Simulation summary

Measurements on ZnS (F-43m) find a formation enthalpy of -202.92 kJ/mol (sphalerite, 298.15 K). sphalerite (zinc(II) sulfide) was studied in HSE, where its ΔEf equals -0.97 eV/atom. scheelite lutetium orthovanadate was studied in AMSET without the carriers' screening of phonons (r2SCAN's bands fitted to HSE06's, with spin-orbit coupling), where its μn at 900 K from AMSET equals 1 cm²/Vs, its maximum n-type power factor at 900 K (AMSET) equals 2.5 μW/(cm K²), its n-type Seebeck coefficient S (10¹⁹ cm⁻³, 900 K, AMSET) equals -564 μV/K, its peak n-type ZT at 900 K with an assumed lattice thermal conductivity equals 0.21, its electron drift mobility along the second-best axis at T = 900 K from AMSET equals 1 cm²/Vs and its 1/τ_POP (electrons, pure crystal, 900 K) equals 751.1 per ps.